Computed values

1. [Cr(HO₂)(OH)(H₂O)₄]+ in aqueous media, octahedral, quartet, ligand bound by 1 O, protonated at O; ligand, in any protonation state: peroxide: ωB97M-V/SMD//B3LYP-D4 with no outer waters Wiberg bond order from Cr to the ligand's O 0.63, Wiberg bond order from Cr to hydroxide 0.60, lowest Wiberg bond order from Cr to water 0.25, highest Wiberg bond order from Cr to water 0.31